Simulation summary

According to DFT-LDA, Ruddlesden-Popper Ca2HfO4 ((001) film at 0% biaxial strain, space group Pbca, the ideal Ruddlesden-Popper cell's axes a ≤ b) (remark: the same calculation in PBEsol on the r2SCAN+rVV10 structure missed its lab check) has an a-axis high-frequency permittivity ε∞ of 4.10, a clamped-ion permittivity along the b axis of 4.10 and a c-axis electronic dielectric constant of 4.02.
According to DFT (PBEsol), rutile-structured TiO₂ ((001) film at +0.5% biaxial strain, space group I212121, the ideal rutile cell's axes a ≤ b) (remark: the same calculation in PBEsol on the r2SCAN+rVV10 structure missed its lab check; its symmetry isn't settled) has an a-axis high-frequency permittivity ε∞ of 7.15, a clamped-ion permittivity along the b axis of 7.15 and a c-axis electronic dielectric constant of 8.76.
According to DFT-LDA, the Ruddlesden-Popper phase Sr₄Ti₃O₁₀ ((001) film at -1% biaxial strain, space group Cmce, the ideal Ruddlesden-Popper cell's axes a ≤ b) (remark: the same calculation in PBEsol on the r2SCAN+rVV10 structure missed its lab check) has an a-axis high-frequency permittivity ε∞ of 5.79, a clamped-ion permittivity along the b axis of 5.79 and a c-axis electronic dielectric constant of 5.50.
According to DFT-LDA, a SrTiO₃/BaTiO₃ superlattice (perovskite structure, (111) orientation) (1 and 3 cation planes in turn, stress-free, space group R3m, pseudocubic axes a ≤ b ≤ c) (remark: the same calculation in PBEsol on the r2SCAN+rVV10 structure missed its lab check) has an a-axis high-frequency permittivity ε∞ of 6.37, a clamped-ion permittivity along the b axis of 6.33 and a c-axis electronic dielectric constant of 6.33.
At the DFT-LDA level, (Al, Cl) co-doped rutile TiO₂ with 1 Al replacing Ti and 1 Cl replacing O in 16 formula units (lowest arrangement found, stress-free, space group Cm, the ideal rutile cell's axes a ≤ b) (remark: the same calculation in PBEsol on the r2SCAN+rVV10 structure missed its lab check; the rutile cell can't hold a distortion that may lower it) shows an a-axis high-frequency permittivity ε∞ of 6.85, a clamped-ion permittivity along the b axis of 6.85 and a c-axis electronic dielectric constant of 8.28.
At the PBEsol on r2SCAN+rVV10 geometries level, the Ruddlesden-Popper phase Sr₃Sn₂O₇ (stress-free, space group Cmc21, the ideal Ruddlesden-Popper cell's axes a ≤ b) (remark: this method missed its lab check) shows an a-axis high-frequency permittivity ε∞ of 4.15, a clamped-ion permittivity along the b axis of 4.15 and a c-axis electronic dielectric constant of 4.14.
According to DFT-LDA, anatase TiO2 with 1 Zr for Ti in 8 formula units ((001) film at 0% biaxial strain, space group P-42m, the ideal anatase cell's axes a ≤ b) (remark: the same calculation in PBEsol on the r2SCAN+rVV10 structure missed its lab check) has an a-axis high-frequency permittivity ε∞ of 6.58, a clamped-ion permittivity along the b axis of 6.58 and a c-axis electronic dielectric constant of 5.95.
According to DFT-LDA, anatase-phase TiO₂ in which silicon replaces 1 of the titanium atoms in 8 formula units ((101) film at +2% biaxial strain, space group Cm, the ideal anatase cell's axes) (remark: the same calculation in PBEsol on the r2SCAN+rVV10 structure missed its lab check) has an a-axis high-frequency permittivity ε∞ of 6.51, a clamped-ion permittivity along the b axis of 6.31 and a c-axis electronic dielectric constant of 6.06.
According to PBEsol on r2SCAN+rVV10 geometries, Si-substituted rutile TiO₂ (3 Si_Ti per 8-f.u. cell) (one quasi-random cell, stress-free, space group P-1, the ideal rutile cell's axes a ≤ b) (remark: this method missed its lab check; functionals give different space groups) has an a-axis high-frequency permittivity ε∞ of 5.66, a clamped-ion permittivity along the b axis of 5.62 and a c-axis electronic dielectric constant of 6.64.
At the PBEsol on r2SCAN+rVV10 geometries level, anatase-phase TiO₂ in which hafnium replaces 1 of the titanium atoms in 8 formula units ((001) film at -2% biaxial strain, space group P-4, the ideal anatase cell's axes a ≤ b) (remark: this method missed its lab check) shows an a-axis high-frequency permittivity ε∞ of 6.44, a clamped-ion permittivity along the b axis of 6.44 and a c-axis electronic dielectric constant of 5.78.
At the PBEsol on r2SCAN+rVV10 geometries level, Sc-doped rutile TiO₂ with 2 Sc replacing Ti and 1 O vacancy per 8 formula units (lowest arrangement found, (110) film clamped to the lattice of MoO2, space group Cm, the ideal rutile cell's axes a ≤ b) (remark: this method missed its lab check; for one orientation of the dopants) shows an a-axis high-frequency permittivity ε∞ of 5.17, a clamped-ion permittivity along the b axis of 5.11 and a c-axis electronic dielectric constant of 5.99.
According to PBEsol on r2SCAN+rVV10 geometries, rock-salt MgO with 4 Be for Mg in 16 formula units (one quasi-random cell, (001) film at -1% biaxial strain, space group P1, pseudocubic axes a ≤ b) (remark: this method missed its lab check) has an a-axis high-frequency permittivity ε∞ of 3.16, a clamped-ion permittivity along the b axis of 3.17 and a c-axis electronic dielectric constant of 3.18.
At the DFT-LDA level, TiO₂ in the rutile structure with Ti partially replaced by Er and Ta (1 and 1, respectively, in 8 formula units) (lowest arrangement found, stress-free, space group Cm, the ideal rutile cell's axes a ≤ b) (remark: the same calculation in PBEsol on the r2SCAN+rVV10 structure missed its lab check) shows an a-axis high-frequency permittivity ε∞ of 6.41, a clamped-ion permittivity along the b axis of 6.41 and a c-axis electronic dielectric constant of 7.41.
At the DFT-LDA level, perovskite SrZrO₃:Ba (4 Ba_Sr per 8 f.u.) (one quasi-random cell, stress-free, space group Pmm2, pseudocubic axes a ≤ b ≤ c) (remark: the same calculation in PBEsol on the r2SCAN+rVV10 structure missed its lab check; its symmetry isn't settled) shows an a-axis high-frequency permittivity ε∞ of 4.78, a clamped-ion permittivity along the b axis of 4.78 and a c-axis electronic dielectric constant of 4.87.
According to DFT-LDA, the Ruddlesden-Popper phase Ca₂ZrO₄ ((001) film at 0% biaxial strain, space group Pbca, the ideal Ruddlesden-Popper cell's axes a ≤ b) (remark: the same calculation in PBEsol on the r2SCAN+rVV10 structure missed its lab check) has an a-axis high-frequency permittivity ε∞ of 4.23, a clamped-ion permittivity along the b axis of 4.23 and a c-axis electronic dielectric constant of 4.11.
At the DFT (PBEsol) level, TiO₂ in the rutile structure with Ti partially replaced by Be and Ta (1 and 2, respectively, in 16 formula units) (lowest arrangement found, stress-free, space group Cm, the ideal rutile cell's axes a ≤ b) (remark: the same calculation in PBEsol on the r2SCAN+rVV10 structure missed its lab check; the rutile cell is partly reconstructed; the rutile cell can't hold a distortion that may lower it) shows an a-axis high-frequency permittivity ε∞ of 6.56, a clamped-ion permittivity along the b axis of 6.64 and a c-axis electronic dielectric constant of 7.68.
According to DFT-LDA, Ruddlesden-Popper Sr5Ti4O13 ((001) film at -1% biaxial strain, space group Ccce, the ideal Ruddlesden-Popper cell's axes a ≤ b) (remark: the same calculation in PBEsol on the r2SCAN+rVV10 structure missed its lab check) has an a-axis high-frequency permittivity ε∞ of 5.91, a clamped-ion permittivity along the b axis of 5.91 and a c-axis electronic dielectric constant of 5.66.
According to PBEsol on r2SCAN+rVV10 geometries, a rutile TiO₂ supercell (8 formula units) containing 1 interstitial H plus 1 Al substituting for Ti (lowest arrangement found, (101) film clamped to the lattice of MoO2, space group P1, the ideal rutile cell's axes) (remark: this method missed its lab check; for one orientation of the dopants) has an a-axis high-frequency permittivity ε∞ of 5.74, a clamped-ion permittivity along the b axis of 5.85 and a c-axis electronic dielectric constant of 7.21.
At the DFT-LDA level, perovskite SrTiO3 with 1 Ce for Ti in 8 formula units (stress-free, space group R3, pseudocubic axes a ≤ b ≤ c) (remark: the same calculation in PBEsol on the r2SCAN+rVV10 structure missed its lab check) shows an a-axis high-frequency permittivity ε∞ of 5.74, a clamped-ion permittivity along the b axis of 5.74 and a c-axis electronic dielectric constant of 5.74.
According to PBEsol on r2SCAN+rVV10 geometries, perovskite SrTiO₃:Ca (4 Ca_Sr per 8 f.u.) (one quasi-random cell, (001) film clamped to the lattice of SrVO3, space group Pm, pseudocubic axes a ≤ b) (remark: this method missed its lab check; for one orientation of the dopants) has an a-axis high-frequency permittivity ε∞ of 6.18, a clamped-ion permittivity along the b axis of 6.23 and a c-axis electronic dielectric constant of 5.75.
According to DFT (PBEsol), rutile TiO2 with 1 Sr for Ti and 2 interstitial H in 8 formula units (lowest arrangement found, stress-free, space group Cm, the ideal rutile cell's axes a ≤ b) (remark: the same calculation in PBEsol on the r2SCAN+rVV10 structure missed its lab check; the rutile cell is partly reconstructed) has an a-axis high-frequency permittivity ε∞ of 5.41, a clamped-ion permittivity along the b axis of 5.61 and a c-axis electronic dielectric constant of 5.98.
At the PBEsol on r2SCAN+rVV10 geometries level, perovskite-type SrTiO₃ ((001) film clamped to the lattice of CaRuO3, space group I4cm, pseudocubic axes a ≤ b) (remark: this method missed its lab check) shows an a-axis high-frequency permittivity ε∞ of 6.23, a clamped-ion permittivity along the b axis of 6.23 and a c-axis electronic dielectric constant of 5.74.
According to DFT-LDA, a (001) superlattice of perovskite SrTiO3 and BaZrO3 (3 and 1 cation planes in turn, stress-free, space group Pc, pseudocubic axes a ≤ b) (remark: the same calculation in PBEsol on the r2SCAN+rVV10 structure missed its lab check) has an a-axis high-frequency permittivity ε∞ of 5.63, a clamped-ion permittivity along the b axis of 5.63 and a c-axis electronic dielectric constant of 5.81.
At the DFT (PBEsol) level, rutile TiO2 with 1 Pb for Ti and 2 interstitial H in 8 formula units (lowest arrangement found, stress-free, space group Cm, the ideal rutile cell's axes a ≤ b) (remark: the same calculation in PBEsol on the r2SCAN+rVV10 structure missed its lab check) shows an a-axis high-frequency permittivity ε∞ of 5.84, a clamped-ion permittivity along the b axis of 6.13 and a c-axis electronic dielectric constant of 6.75.
At the PBEsol on r2SCAN+rVV10 geometries level, perovskite-type CaZrO₃ ((110) film at -2% biaxial strain, space group Pnma, pseudocubic axes a ≤ b) (remark: this method missed its lab check) shows an a-axis high-frequency permittivity ε∞ of 4.73, a clamped-ion permittivity along the b axis of 4.73 and a c-axis electronic dielectric constant of 4.61.
At the PBEsol on r2SCAN+rVV10 geometries level, (V, N) co-doped rutile TiO₂ with 1 V replacing Ti and 1 N replacing O in 8 formula units (lowest arrangement found, stress-free, space group Cm, the ideal rutile cell's axes a ≤ b) (remark: this method missed its lab check) shows an a-axis high-frequency permittivity ε∞ of 7.55, a clamped-ion permittivity along the b axis of 7.55 and a c-axis electronic dielectric constant of 8.99.
According to DFT (PBEsol), a periodic stack of TiO₂ and SnO₂ (100) layers sharing one rutile lattice (1 and 1 cation planes in turn, stress-free, space group Cmm2, the ideal rutile cell's axes) (remark: the same calculation in PBEsol on the r2SCAN+rVV10 structure missed its lab check) has an a-axis high-frequency permittivity ε∞ of 5.31, a clamped-ion permittivity along the b axis of 5.31 and a c-axis electronic dielectric constant of 6.13.
According to DFT-LDA, perovskite SrTiO₃:Ba (6 Ba_Sr per 8 f.u.) (one quasi-random cell, stress-free, space group Cm, pseudocubic axes a ≤ b ≤ c) (remark: the same calculation in PBEsol on the r2SCAN+rVV10 structure missed its lab check) has an a-axis high-frequency permittivity ε∞ of 6.40, a clamped-ion permittivity along the b axis of 6.31 and a c-axis electronic dielectric constant of 6.31.
According to DFT (PBEsol), B1 MgO ((111) film at -1% biaxial strain, space group R-3m, pseudocubic axes a ≤ b ≤ c) (remark: the same calculation in PBEsol on the r2SCAN+rVV10 structure missed its lab check) has an a-axis high-frequency permittivity ε∞ of 3.15, a clamped-ion permittivity along the b axis of 3.15 and a c-axis electronic dielectric constant of 3.15.
At the PBEsol on r2SCAN+rVV10 geometries level, (La, Na) co-doped SrTiO₃ perovskite (1 La and 1 Na on Sr sites per 4 f.u.) (lowest arrangement found, stress-free, space group P1, pseudocubic axes a ≤ b ≤ c) (remark: this method missed its lab check; its symmetry isn't settled) shows an a-axis high-frequency permittivity ε∞ of 6.36, a clamped-ion permittivity along the b axis of 6.33 and a c-axis electronic dielectric constant of 6.29.
According to DFT (PBEsol), anatase TiO2 with 4 Al for Ti and 2 O vacancies in 16 formula units (lowest arrangement found, stress-free, space group P-1, the ideal anatase cell's axes a ≤ b) (remark: the same calculation in PBEsol on the r2SCAN+rVV10 structure missed its lab check; a lower form of the anatase cell exists) has an a-axis high-frequency permittivity ε∞ of 5.26, a clamped-ion permittivity along the b axis of 5.07 and a c-axis electronic dielectric constant of 5.18.
According to PBEsol on r2SCAN+rVV10 geometries, perovskite SrHfO3 with 1 Sr vacancy and 1 O vacancy in 8 formula units (lowest arrangement found, stress-free, space group Pm, pseudocubic axes a ≤ b ≤ c) (remark: this method missed its lab check) has an a-axis high-frequency permittivity ε∞ of 4.31, a clamped-ion permittivity along the b axis of 4.33 and a c-axis electronic dielectric constant of 4.20.